First-principles data

Crystal & Functional & d(Sc–C) in the adsorbate [Å] & Internal C-C bond length of the adsorbate [Å] \\
\hline
Sc(CH3NC(CH3)NCH2) adsorbed on Sc/Si-terminated ScSi(010) (axes c < a < b) & rev-vdW-DF2 & 2.54 & 1.49 \\